| Crystal | Functional | Remark | log10(k_1/s⁻¹), forward step, T = 200 °C | log10(k_1/s⁻¹), forward step, T = 300 °C | log10(k_1/s⁻¹), forward step, T = 400 °C | log10 of the backward rate constant in site⁻¹ s⁻¹ at 300 °C and unit coverages | log10 of the reaction probability per incident gas molecule at 300 °C |
|---|---|---|---|---|---|---|---|
| dissociation of adsorbed SiH3Cl into adsorbed SiH2Cl and H on Mo(110) | harmonic transition-state theory on optB88-vdW//rev-vdW-DF2 | the same calculation in rev-vdW-DF2 missed its lab check on barriers; it probably has a faster way to split; no saddle, as the path falls straight to the products | 12.7 | 12.8 | 12.8 | 8.6 | 0.0 |